r2SCAN run on zinc hydroxyphosphate (Zn2(PO4)(OH)) (#2) finished: D_calc = 4.15 g/cm^3, signed distance to the hull of all other phases (positive above) = -18 meV/atom, cohesive energy of the solid = 4.44 eV/atom [measured: density 4.12 g/cm³ (tarbuttite, single crystal)]